With r2SCAN, we obtain for Ca₈PtSn₂ (#12) a reflectivity (450 nm) of 47 %, a reflectivity (550 nm) of 49 %, a reflectivity (633 nm) of 50 % and a reflectivity (650 nm) of 50 %.
Calculations on Pt₅AgP (#123) with r2SCAN yield a reflectivity (450 nm) of 56 %, a reflectivity (550 nm) of 63 %, a reflectivity (633 nm) of 67 % and a reflectivity (650 nm) of 67 %.
Calculations on Li4ZnAl3 (P-4m2) with r2SCAN yield a reflectivity (450 nm) of 60 %, a reflectivity (550 nm) of 53 %, a reflectivity (633 nm) of 47 % and a reflectivity (650 nm) of 45 %.
Calculations on ZrZn₂In (#123) with r2SCAN yield a reflectivity (450 nm) of 50 %, a reflectivity (550 nm) of 50 %, a reflectivity (633 nm) of 42 % and a reflectivity (650 nm) of 41 %.
Calculations on SrNi₅P₃ (#63) with r2SCAN yield a reflectivity (450 nm) of 46 %, a reflectivity (550 nm) of 56 %, a reflectivity (633 nm) of 53 % and a reflectivity (650 nm) of 53 %.
With r2SCAN, we obtain for NiAsTe (#31) a reflectivity (450 nm) of 56 %, a reflectivity (550 nm) of 55 %, a reflectivity (633 nm) of 56 % and a reflectivity (650 nm) of 56 %.
With r2SCAN, we obtain for Ti₄AlSn (#12) a reflectivity (450 nm) of 52 %, a reflectivity (550 nm) of 54 %, a reflectivity (633 nm) of 54 % and a reflectivity (650 nm) of 55 %.
With r2SCAN, we obtain for Fe4Al3 (I4/mmm) a reflectivity (450 nm) of 54 %, a reflectivity (550 nm) of 50 %, a reflectivity (633 nm) of 57 % and a reflectivity (650 nm) of 60 %.